DFT results

Task: estimate the r2SCAN meta-GGA result for Sc3RuRh2Ge3 [Amm2].
Answer: absorptive part ε2 of the interband dielectric function averaged from 800 to 2500 nm 20

Task: estimate the r2SCAN+rVV10 result for 1T-cobalt ditelluride.
Answer: absorptive part ε2 of the interband dielectric function averaged from 800 to 2500 nm 24

Q: What does r2SCAN meta-GGA give for hexagonal Zr5InSn3 [P63/mcm]?
A: The absorptive part ε2 of the interband dielectric function averaged from 800 to 2500 nm is 27.

Task: estimate the r2SCAN meta-GGA result for tetragonal YPd9Sn2 [P4/mmm].
Answer: absorptive part ε2 of the interband dielectric function averaged from 800 to 2500 nm 41